Task: estimate the PBEsol on HSE06 geometries result for a vacancy on the Zr sublattice in monoclinic ZrO2 in P21/c (charge -1, spin 1/2, about C1 symmetry, nucleus: Zr with 7 O at 2.04 to 2.39 Å, 3.34 Å from the atom with the most spin) (remark: the state is in doubt; the isotropic part is numerically unsure by about 3 MHz; the isotropic part lacks core polarization).
Answer: isotropic ⁹¹Zr HFCC 2.65 MHz